Computed values

methylated amorphous SiO2 (a model of SiOCH), with 2.8 Si-CH3 and 1.4 OH per nm², reaction O-H* + SiH3(NiPr2) → O-SiH2(NiPr2)* + H2 (SiH3(NiPr2) = (diisopropylamino)silane), 1.45 nm² cell | r2SCAN+rVV10 (remark: one patch of a glass that a learned potential made; the slab may have a lower form) | interatomic distance across the newly formed Si–O bond in the relaxed product: 1.65 Å